Q: What does a mean-field microkinetic model on rev-vdW-DF2 (worse than guessing on published processes) give for thermal ALD of CoSi2 on Co/Si-terminated CoSi2(110) from Co(Me-amd)2, then SiH3Cl (doses: 10 Pa for 2 s then 100 Pa for 10 s, with 5 s purges, Me-amd: N,N'-dimethylacetamidinate) (remark: this model missed its lab check; the model has no sink for the precursor's carbon, so any that stays limits growth; saturation is unsure, as dense layers rebuild the surface; no growth of CoSi2, with solid C favoured; that may be false, as this functional puts deposition too far uphill)?
A: The net growth per cycle (GPC) of Co at 100 °C is 0.00 atoms/nm² and the net growth per cycle (GPC) of Si at 100 °C is 0.00 atoms/nm².

Q: What does r2SCAN give for a Zn atom (bonded to 3 O and 1 H; to 4 O without the defect; 1.81 Å from the defect) (the lower in shift of 2 such) at an O vacancy holding one H (charge +1; as H on metal; the missing O was bonded to 1 In and 3 Zn; nearest metals Zn at 1.8 Å, Zn at 1.8 Å, Zn at 2.0 Å, In at 2.4 Å and Ga at 3.6 Å) in amorphous indium gallium zinc oxide with an atomic ratio of In:Ga:Zn = 1:1:4 (remark: not checked against measurements; a learned potential made the glass; without the cell's charged background, about 0.2 eV higher per unit of positive charge; with the core hole its sign may differ)?
A: The initial-state zinc 1s core-electron binding energy minus its mean value in the film without defects is 0.78 eV and the ΔE<sub>B</sub>(Zn 1s, initial state) with respect to the same site in the defect-free cell is 1.14 eV.

Task: estimate the r2SCAN with HSE06 band edges result for the Ca<sub>W</sub> defect in WO<sub>3</sub> (P2<sub>1</sub>/c, No. 14) (with the pure elements as reservoirs) (remark: not checked against measurements).
Answer: defect formation energy at mid-gap 5.87 eV and lowest-formation-energy charge state at midgap -2 e

Q: What does PBEsol with a finer k-mesh on r2SCAN+rVV10 geometries give for a shorted Hf<sub>0.5</sub>Zr<sub>0.5</sub>O<sub>2</sub>-based FeCAP (Pca21 phase, (111) orientation) with Pt(111) electrodes (6 cation planes thick, ordered alloy, fcc Pt strained to fit the film, abrupt single-domain model, polarization counted from cubic fluorite, with 1/2 H added for each outermost cation at its top interface, polarized away from the top interface) (remark: the same calculation in HSE06 missed its lab check)?
A: The Φ<sub>n</sub> (P pointing away from the interface) is 1.81 eV, the E<sub>C</sub> − E<sub>F</sub> at the interface that the polarisation points towards is 2.04 eV, the hole barrier height for polarization directed away from the interface is 2.19 eV and the E<sub>F</sub> − E<sub>V</sub> at the interface that the polarisation points towards is 1.97 eV.

Task: estimate the PBEsol ΔSCF on r2SCAN+rVV10 geometries result for a Cl atom (bonded to Al) of intact adsorbed AlCl3 on clean monoclinic HfO<sub>2</sub>(-111) slab (coverage 0.76 per nm²) (remark: not checked against measurements).
Answer: ΔBE(Cl 2p3/2) vs. Cl bonded to Al in AlCl<sub>3</sub>(g) -2.23 eV

Q: What does rev-vdW-DF2 give for the band of the scissor of CH2 bonded to C and N (mixed with the antisymmetric deformation of CH3 bonded to C; one mode per cell) at the reacting site after the step O-H* + SiMe3(NEt2) → O-SiMe2(NEt2)* + CH4 on a-SiO<sub>2</sub> surface at a coverage of 4.1 OH/nm² (1.5 nm² cell) (remark: such values missed their lab check in r2SCAN+rVV10; one small patch, and a learned potential made the glass; the product may have lower forms)?
A: The wave number (harmonic) is 1436 cm^-1.

Task: estimate the r2SCAN+rVV10 result for a free-standing (001) film of 6 cation layers cut from antipolar orthorhombic (Pbca) ZrO2 (indexed on a 10.1 × 5.3 × 5.1 Å cell, bare, doped with 1 Ti for Zr per 53 Å² cell, dopants in the outermost cation layer) (remark: not checked against measurements).
Answer: solution energy relative to rutile TiO<sub>2</sub> and monoclinic ZrO<sub>2</sub> -0.407 eV per Ti and change in E<sub>vac</sub>(dopant side) − E<sub>vac</sub>(far side) due to doping 0.19 eV

Task: estimate the HISS + transition-state theory with a kT/h prefactor result for an O vacancy near the interface of an amorphous HfO<sub>2</sub> layer on a WS<sub>2</sub> monolayer (6.1 Å into the amorphous HfO2 from interface 1, total charge 0, reaction: the O vacancy + H2 → 2 H on its cations) (remark: one path at one site in one model; the H2 is bound to the site; not checked against measurements).
Answer: log10 of the backward rate constant in s⁻¹, including ZPE correction, at 125 °C -10.4 and log10 of the backward rate constant in s⁻¹, including ZPE correction, at 400 °C -0.7

Task: estimate the ωB97M-V//ωB97X-D3(BJ) result for the gas-phase dissociative ionization e⁻ + CoCp(PMe3) → CoCp + PMe3⁺ + 2 e⁻ (remark: not checked against measurements).
Answer: thermochemical threshold at 0 K 9.65 eV

Q: What does HSE06-D3(BJ)//r2SCAN+rVV10 give for the etch step (*NH)2(*O)Si(OH) + H2O(g) + H2O(g) → (*NH)2Si(OH)2 + *OH + H2O(g) (H2O breaking the Si-O back bond, with a second H2O as the proton's relay) on amorphous Si2N2O with 1.7 NH2, 3.4 OH and 3.4 NH per nm² (at the Si that starts bonded to O at 1.62, O at 1.66, N at 1.70 and N at 1.73 Å, whose 1.66 Å bond breaks, 1.18 nm² cell) (remark: one patch of a glass that a learned potential made; one site of one small amorphous model; the surface is metastable, as it has a lower form)?
A: The calculated band gap of the thin slab before the reaction step, including surface states is 5.19 eV, the E<sub>HOMO</sub> − E<sub>vac</sub> of the slab before reaction is -6.25 eV, the slab LUMO energy vs. vacuum before the reaction step is -1.06 eV and the calculated energy gap E<sub>g</sub> of the thin slab with its surface states at the transition state is 4.80 eV.

Q: What does harmonic transition-state theory on RPBE//rev-vdW-DF2 give for *CCHCHCHCCHCHC → *CCHCHCCCHCHC + *H over Pt(111)?
A: The 200 °C forward rate constant, log10(k/s⁻¹) is 9.5, the 300 °C forward rate constant, log10(k/s⁻¹) is 10.2, the 400 °C forward rate constant, log10(k/s⁻¹) is 10.7 and the log10 of the reverse rate coefficient in s⁻¹ per surface site at 300 °C, for unit coverages of the reacting species is 6.5.

Task: estimate the r2SCAN-D4/SMD//B3LYP-D4 result for the aqueous cleavage of the Si-C bond of SiF<sub>3</sub>-C<sub>2</sub>H<sub>5</sub> (a cluster model of a low-k film, as made or after a plasma) by HF<sub>2</sub>⁻ (3 further explicit waters, etchant at 1 mol/L, associative path) (remark: this method missed its lab check).
Answer: G(reactant complex) − G(separated reactants) at 25 °C 23.2 kJ mol⁻¹, activation free energy from the separated reactants to the first transition state (Si–F bond formation) at 25 °C 31.1 kJ mol⁻¹, relative Gibbs energy of intermediate 1 (adduct, 25 °C, separated reactants = 0) 2.8 kJ mol⁻¹, free energy of the Si–F bond-forming/H-transfer transition state TS2 at 25 °C relative to the reactants at infinite separation 30.8 kJ mol⁻¹, relative free energy at 25 °C of the adduct formed as the second intermediate, with the sum of the isolated reactants set to zero 29.6 kJ mol⁻¹ and Gibbs energy of the third transition state relative to the separated reactants (Si-C breaking and H transfer, 25 °C) 95.5 kJ mol⁻¹

Q: What does HSE06 ΔSCF on r2SCAN+rVV10 geometries give for a surface Si atom (bonded to 3 N, and to O of the adsorbate; 2.1 Å below the adsorbate-free surface's top heavy atom) beside reacted O2 (split into O (on N) and O (on Si)) on amorphous Si<sub>3</sub>N<sub>4</sub> slab with 4.3 F/nm² and 4.3 NH/nm² on its surface (coverage 0.86 per nm²) (remark: its lab check passed, but had no case like this; one small patch, and a learned potential made the glass; the surface is metastable, as it has a lower form; other products may be lower)?
A: The binding energy E<sub>b</sub> of the silicon 2p3/2 level with respect to the vacuum level of the surface without adsorbates (calibrated to one measured line) is 106.79 eV and the Si 2p3/2 chemical shift referenced to the substrate's own Si 2p3/2 line is -0.30 eV.

Q: What does rev-vdW-DF2 give for Zn(C<sub>2</sub>H<sub>5</sub>)<sub>2</sub> on the (110) surface of molybdenum precovered with 2.9 (CH<sub>3</sub>)<sub>3</sub>CN species per nm² (1.75 nm² cell) (remark: an adsorbed state may be short-lived; only a state on top of the layer, and a chemisorbed one may have been missed; it may split as it lands)?
A: The adsorbate net charge from Bader charge analysis is 0.00 e, the change in work function due to adsorption is 0.06 eV and the highest harmonic vibrational frequency of the adsorbate is 2989 cm^-1.

Q: What does r2SCAN give for interstitial B at the Σ5 (210)[001] symmetric tilt grain boundary in CsCl-type NiAl (one B atom per 0.37 nm² of boundary, pulled along its normal at 0 K with the lateral lattice held, 88-site bicrystal 5.7 Å across at its narrowest with boundaries 14 Å apart, strain counted from the clean bicrystal's length)?
A: The distance between the Al-Ni neighbours that the load stretches most (at the highest stress) is 3.21 Å, the radius of the largest void, to the nearest nucleus, at the highest stress is 2.2 Å and the peak sideways sliding between neighbouring atoms at σ<sub>max</sub> is 0.3 Å.

Q: What does HSE06-D3(BJ)//r2SCAN+rVV10 give for the etch step (*Si)2(*SiF)CF + HF(g) → (*Si)2CHF + *SiF2 (HF breaking the C-Si dimer bond; C in place of the reacting Si atom) on Si(100)-(2×1), with one F on each dimer atom (1.18 nm² cell) (remark: not checked against measurements)?
A: The adsorption energy E<sub>ads</sub> before reaction (negative = exothermic) is -0.31 eV.